DFT results

Compound  System  Functional  Remark  Result
amorphous Si$_{44}$O$_{66}$ cell representing SiOₓ at x = 1.5  one triplet O2 molecule, guest stationary in the most stable position of one cell, its centre 2.82 Å from the nearest atom of the empty glass, nearest guest–host pair O–O at 2.83 Å  r2SCAN+rVV10  the glass is a bond-switching model; the search can miss sites where the gas takes an electron or reacts  highest harmonic frequency of the guest (host atoms fixed) 1540 cm⁻¹; 2nd highest guest harmonic frequency in the frozen-host approximation 200 cm⁻¹; ω$_{harm}$ of the guest (3rd highest mode, fixed host) 120 cm⁻¹; harmonic wavenumber ν̃ of the 4th highest guest mode in a rigid glass matrix 80 cm⁻¹; harmonic wavenumber ν̃ of the 5th highest guest mode in a rigid glass matrix 70 cm⁻¹; harmonic wavenumber ν̃ of the 6th highest guest mode in a rigid glass matrix 50 cm⁻¹
non-crystalline GeSe$_{2}$  one N2 molecule, static structure, most stable location in one simulation box, center-to-nearest-atom distance in undisturbed glass: 3.61 Å, shortest contact: N···Se 3.53 Å  r2SCAN+rVV10  a learned potential made the glass  highest harmonic frequency of the guest (host atoms fixed) 2480 cm⁻¹; 2nd highest guest harmonic frequency in the frozen-host approximation 130 cm⁻¹; ω$_{harm}$ of the guest (3rd highest mode, fixed host) 100 cm⁻¹; harmonic wavenumber ν̃ of the 4th highest guest mode in a rigid glass matrix 90 cm⁻¹; harmonic wavenumber ν̃ of the 5th highest guest mode in a rigid glass matrix 60 cm⁻¹; harmonic wavenumber ν̃ of the 6th highest guest mode in a rigid glass matrix 40 cm⁻¹
amorphous Si$_{40}$O$_{70}$ cell representing SiOₓ at x = 1.75  one NH3 molecule, at one cell's bottleneck, in a ring of 8 Si and 8 O atoms, centred 2.12 Å from the nearest atom of the undisturbed glass, closest contact H to O 2.26 Å, at the transition state  r2SCAN+rVV10  the glass is a bond-switching model  harmonic wavenumber ν̃ of the 7th highest guest mode in a rigid glass matrix 520 cm⁻¹; harmonic wavenumber ν̃ of the 8th highest guest mode in a rigid glass matrix 430 cm⁻¹; harmonic wavenumber ν̃ of the 9th highest guest mode in a rigid glass matrix 340 cm⁻¹; harmonic wavenumber ν̃ of the 10th highest guest mode in a rigid glass matrix 220 cm⁻¹; harmonic wavenumber ν̃ of the 11th highest guest mode in a rigid glass matrix 170 cm⁻¹
non-crystalline GeO$_{2}$  one triplet O2 molecule, guest stationary in the most stable position of one cell, its centre 3.07 Å from the nearest atom of the empty glass, nearest guest–host pair O–O at 2.93 Å  r2SCAN+rVV10  a learned potential made the glass; the search can miss sites where the gas takes an electron or reacts  highest harmonic frequency of the guest (host atoms fixed) 1640 cm⁻¹; 2nd highest guest harmonic frequency in the frozen-host approximation 100 cm⁻¹; ω$_{harm}$ of the guest (3rd highest mode, fixed host) 80 cm⁻¹; harmonic wavenumber ν̃ of the 4th highest guest mode in a rigid glass matrix 60 cm⁻¹; harmonic wavenumber ν̃ of the 5th highest guest mode in a rigid glass matrix 40 cm⁻¹
bond-switch-generated a-SiO$_{2}$ of normal density  one HF molecule, static structure, most stable location in one simulation box, center-to-nearest-atom distance in undisturbed glass: 2.64 Å, shortest contact: H···O 1.75 Å  r2SCAN+rVV10  the glass is a bond-switching model  highest harmonic frequency of the guest (host atoms fixed) 3650 cm⁻¹; 2nd highest guest harmonic frequency in the frozen-host approximation 710 cm⁻¹; ω$_{harm}$ of the guest (3rd highest mode, fixed host) 600 cm⁻¹; harmonic wavenumber ν̃ of the 4th highest guest mode in a rigid glass matrix 170 cm⁻¹; harmonic wavenumber ν̃ of the 5th highest guest mode in a rigid glass matrix 100 cm⁻¹; harmonic wavenumber ν̃ of the 6th highest guest mode in a rigid glass matrix 50 cm⁻¹
phosphosilicate glass with one P to eight Si (modelled as Si32P4O74)  one NO molecule, at one cell's bottleneck, in a ring of 6 Si, 2 P and 8 O atoms, centred 1.5 Å from the nearest atom of the undisturbed glass, closest contact N to O 2.16 Å, at the transition state  r2SCAN+rVV10  the glass is a bond-switching model; the search can miss sites where the gas takes an electron or reacts  highest harmonic frequency of the guest (host atoms fixed) 1870 cm⁻¹; 2nd highest guest harmonic frequency in the frozen-host approximation 320 cm⁻¹; ω$_{harm}$ of the guest (3rd highest mode, fixed host) 270 cm⁻¹; harmonic wavenumber ν̃ of the 4th highest guest mode in a rigid glass matrix 200 cm⁻¹; harmonic wavenumber ν̃ of the 5th highest guest mode in a rigid glass matrix 160 cm⁻¹
non-crystalline TiSi$_{2}$O$_{6}$  one H2O molecule, static structure, most stable location in one simulation box, center-to-nearest-atom distance in undisturbed glass: 2.46 Å, shortest contact: H···O 2.10 Å  r2SCAN+rVV10  a learned potential made the glass; bonds of the glass change  harmonic wavenumber ν̃ of the 7th highest guest mode in a rigid glass matrix 360 cm⁻¹; harmonic wavenumber ν̃ of the 8th highest guest mode in a rigid glass matrix 210 cm⁻¹; harmonic wavenumber ν̃ of the 9th highest guest mode in a rigid glass matrix 150 cm⁻¹
non-crystalline MgSiO$_{3}$  one H2O molecule, static structure, most stable location in one simulation box, center-to-nearest-atom distance in undisturbed glass: 1.61 Å, shortest contact: H···O 1.29 Å  r2SCAN+rVV10  a learned potential made the glass; bonds of the glass change; for the intact gas, which may also react with the glass  highest harmonic frequency of the guest (host atoms fixed) 3730 cm⁻¹; 2nd highest guest harmonic frequency in the frozen-host approximation 1610 cm⁻¹; ω$_{harm}$ of the guest (3rd highest mode, fixed host) 1520 cm⁻¹; harmonic wavenumber ν̃ of the 4th highest guest mode in a rigid glass matrix 1210 cm⁻¹; harmonic wavenumber ν̃ of the 5th highest guest mode in a rigid glass matrix 910 cm⁻¹; harmonic wavenumber ν̃ of the 6th highest guest mode in a rigid glass matrix 700 cm⁻¹
non-crystalline La$_{2}$Hf$_{2}$O$_{7}$  one H2O molecule, static structure, most stable location in one simulation box, center-to-nearest-atom distance in undisturbed glass: 2.39 Å, shortest contact: H···O 1.41 Å  r2SCAN+rVV10  a learned potential made the glass; for the intact gas, which may also react with the glass; a lower site may be missing  harmonic wavenumber ν̃ of the 7th highest guest mode in a rigid glass matrix 390 cm⁻¹; harmonic wavenumber ν̃ of the 8th highest guest mode in a rigid glass matrix 300 cm⁻¹; harmonic wavenumber ν̃ of the 9th highest guest mode in a rigid glass matrix 270 cm⁻¹
borosilicate glass (BSG) with 4 B atoms per 15 Si atoms (Si$_{30}$B$_{8}$O$_{72}$ cell)  one CO2 molecule, static structure, most stable location in one simulation box, center-to-nearest-atom distance in undisturbed glass: 2.85 Å, shortest contact: C···O 2.86 Å  r2SCAN+rVV10  the glass is a bond-switching model  harmonic wavenumber ν̃ of the 7th highest guest mode in a rigid glass matrix 60 cm⁻¹; harmonic wavenumber ν̃ of the 8th highest guest mode in a rigid glass matrix 50 cm⁻¹; harmonic wavenumber ν̃ of the 9th highest guest mode in a rigid glass matrix 40 cm⁻¹
non-crystalline Zr$_{2}$Al$_{2}$O$_{7}$  one Ar atom, static structure, most stable location in one simulation box, center-to-nearest-atom distance in undisturbed glass: 1.58 Å, shortest contact: Ar···O 2.54 Å  r2SCAN+rVV10  a learned potential made the glass; bonds of the glass change  highest harmonic frequency of the guest (host atoms fixed) 250 cm⁻¹; 2nd highest guest harmonic frequency in the frozen-host approximation 180 cm⁻¹; ω$_{harm}$ of the guest (3rd highest mode, fixed host) 140 cm⁻¹
non-crystalline As$_{2}$Se$_{3}$  one CH4 molecule, at the top of the barrier in one periodic cell's bottleneck, closest contact 2.55 Å between H of the gas and As of the glass, opening centred 2.14 Å from the nearest atom of the undisturbed structure  r2SCAN+rVV10  a learned potential made the glass; one of the path's saddles is unconfirmed, so the barrier may be too low; a lower path may be missing  harmonic wavenumber ν̃ of the 13th highest guest mode in a rigid glass matrix 210 cm⁻¹; harmonic wavenumber ν̃ of the 14th highest guest mode in a rigid glass matrix 180 cm⁻¹
non-crystalline InGaZnO$_{4}$  one Ne atom, static structure, most stable location in one simulation box, center-to-nearest-atom distance in undisturbed glass: 1.12 Å, shortest contact: Ne···O 2.58 Å  r2SCAN+rVV10  a learned potential made the glass; bonds of the glass change  highest harmonic frequency of the guest (host atoms fixed) 220 cm⁻¹; 2nd highest guest harmonic frequency in the frozen-host approximation 150 cm⁻¹; ω$_{harm}$ of the guest (3rd highest mode, fixed host) 100 cm⁻¹
non-crystalline Y$_{2}$Si$_{2}$O$_{7}$  one H2O molecule, static structure, most stable location in one simulation box, center-to-nearest-atom distance in undisturbed glass: 2.49 Å, shortest contact: H···O 1.58 Å  r2SCAN+rVV10  a learned potential made the glass; for the intact gas, which may also react with the glass  highest harmonic frequency of the guest (host atoms fixed) 3440 cm⁻¹; 2nd highest guest harmonic frequency in the frozen-host approximation 3010 cm⁻¹; ω$_{harm}$ of the guest (3rd highest mode, fixed host) 1550 cm⁻¹; harmonic wavenumber ν̃ of the 4th highest guest mode in a rigid glass matrix 1010 cm⁻¹; harmonic wavenumber ν̃ of the 5th highest guest mode in a rigid glass matrix 780 cm⁻¹; harmonic wavenumber ν̃ of the 6th highest guest mode in a rigid glass matrix 670 cm⁻¹
non-crystalline Hf$_{2}$Si$_{2}$O$_{5}$N$_{2}$  one Ar atom, at one cell's bottleneck, in a ring of 2 Hf, 4 Si, 2 N and 4 O atoms, centred 1.83 Å from the nearest atom of the undisturbed glass, closest contact Ar to O 2.43 Å, at the transition state  r2SCAN+rVV10  a learned potential made the glass  highest harmonic frequency of the guest (host atoms fixed) 350 cm⁻¹; 2nd highest guest harmonic frequency in the frozen-host approximation 300 cm⁻¹
non-crystalline Na$_{2}$Si$_{2}$O$_{5}$  one H2O molecule, at one cell's bottleneck, in a ring of 1 Na, 6 Si and 7 O atoms, centred 1.18 Å from the nearest atom of the undisturbed glass, closest contact H to O 1.43 Å, at the transition state  r2SCAN+rVV10  a learned potential made the glass; bonds of the glass change; for the intact gas, which may also react with the glass; one of the path's saddles is unconfirmed, so the barrier may be too low; a lower path may be missing  highest harmonic frequency of the guest (host atoms fixed) 3750 cm⁻¹; 2nd highest guest harmonic frequency in the frozen-host approximation 2320 cm⁻¹; ω$_{harm}$ of the guest (3rd highest mode, fixed host) 1650 cm⁻¹; harmonic wavenumber ν̃ of the 4th highest guest mode in a rigid glass matrix 1110 cm⁻¹; harmonic wavenumber ν̃ of the 5th highest guest mode in a rigid glass matrix 790 cm⁻¹; harmonic wavenumber ν̃ of the 6th highest guest mode in a rigid glass matrix 520 cm⁻¹
amorphous LaAlO3  one Ar atom, at one cell's lowest site, centred 2.37 Å from the nearest atom of the undisturbed glass, closest contact Ar to O 2.74 Å, at rest  r2SCAN+rVV10  a learned potential made the glass  highest harmonic frequency of the guest (host atoms fixed) 200 cm⁻¹; 2nd highest guest harmonic frequency in the frozen-host approximation 130 cm⁻¹; ω$_{harm}$ of the guest (3rd highest mode, fixed host) 120 cm⁻¹
amorphous carbon-doped silicon oxide (SiCOH) with a methyl/Si molar ratio of unity (represented by Si$_{22}$C$_{22}$O$_{33}$H$_{66}$)  one NO molecule, at the top of the barrier in one periodic cell's bottleneck, closest contact 2.50 Å between O of the gas and H of the glass, opening centred 1.68 Å from the nearest atom of the undisturbed structure  r2SCAN+rVV10  the glass is a bond-switching model; the search can miss sites where the gas takes an electron or reacts; what the saddle joins is unconfirmed; one of the path's saddles is unconfirmed, so the barrier may be too low; a lower path may be missing; the top is approximate, as no saddle converged  highest harmonic frequency of the guest (host atoms fixed) 1990 cm⁻¹; 2nd highest guest harmonic frequency in the frozen-host approximation 180 cm⁻¹; ω$_{harm}$ of the guest (3rd highest mode, fixed host) 140 cm⁻¹; harmonic wavenumber ν̃ of the 4th highest guest mode in a rigid glass matrix 130 cm⁻¹; harmonic wavenumber ν̃ of the 5th highest guest mode in a rigid glass matrix 100 cm⁻¹
non-crystalline GeS$_{2}$  one Ne atom, static structure, most stable location in one simulation box, center-to-nearest-atom distance in undisturbed glass: 3.21 Å, shortest contact: Ne···S 3.21 Å  r2SCAN+rVV10  a learned potential made the glass  highest harmonic frequency of the guest (host atoms fixed) 70 cm⁻¹; 2nd highest guest harmonic frequency in the frozen-host approximation 60 cm⁻¹; ω$_{harm}$ of the guest (3rd highest mode, fixed host) 40 cm⁻¹
amorphous silicon oxycarbide with 9% C and no H (modelled as Si42C10O64)  one NO molecule, at one cell's bottleneck, in a ring of 8 Si, 1 C and 7 O atoms, centred 2.29 Å from the nearest atom of the undisturbed glass, closest contact O to O 2.50 Å, at the transition state  r2SCAN+rVV10  the glass is a bond-switching model; the search can miss sites where the gas takes an electron or reacts; the barrier is only a lower bound for its path  highest harmonic frequency of the guest (host atoms fixed) 1990 cm⁻¹; 2nd highest guest harmonic frequency in the frozen-host approximation 290 cm⁻¹; ω$_{harm}$ of the guest (3rd highest mode, fixed host) 180 cm⁻¹; harmonic wavenumber ν̃ of the 4th highest guest mode in a rigid glass matrix 180 cm⁻¹; harmonic wavenumber ν̃ of the 5th highest guest mode in a rigid glass matrix 150 cm⁻¹